First-principles data

Q: What does r2SCAN give for Ta2ZnSr3O9 (#164)?
A: The volume per atom is 12.9 Å^3/atom.

Q: What does r2SCAN+rVV10 give for L10 HgPd?
A: The ρ is 14.85 g cm⁻³, the ΔE vs. competing phases is -35 meV atom⁻¹, the atomization energy per atom is 2.86 eV atom⁻¹ and the total density of states (TDOS) at E_F is 0.24 per eV per atom.
Experiment gives HgPd (P4/mmm) a density of 14.88 g/cm³ (potarite).

Task: estimate the r2SCAN result for ScTbS3 (#62).
Answer: formation energy per atom -2.31 eV atom⁻¹

Q: What does HSE06 give for AgCsF6 (#148)?
A: The calculated bandgap energy is 3.70 eV.

Q: What does r2SCAN give for half-Heusler RhThSb?
A: The formation energy per atom is -1.18 eV atom⁻¹.

Q: What does PBEsol, harmonic give for AlBeIrLi (#216) (element: Be)?
A: The softest optical mode frequency at q = 0 in GGA-PBEsol (negative if unstable) is 244 1/cm, the highest Γ-point phonon frequency without LO-TO splitting (PBEsol) is 480 1/cm, the lowest phonon frequency at cell-doubling q-points (PBEsol, negative if imaginary) is 69 1/cm, the GGA-PBEsol frequency of the leading phonon instability (negative, 0 if absent) is 0 1/cm, the PBEsol highest phonon frequency ω_max is 513 1/cm and the mean vibrational frequency calculated with the PBEsol functional is 292 1/cm.

Q: What does r2SCAN give for Sn3Pt2IrNb2 (#44)?
A: The volume per atom is 22.5 Å^3/atom.

Q: What does r2SCAN give for SrLi2SiS4 (#121)?
A: The electron DOS mass is 0.45 m₀, the smallest principal value of the conduction-band effective mass tensor is 0.42 m₀, the maximum directional electron effective mass is 0.49 m₀, the energy separation to the next conduction band at the CBM is 1.55 eV, the hole DOS mass is 0.87 m₀ and the minimum eigenvalue of the hole effective-mass tensor is 0.80 m₀.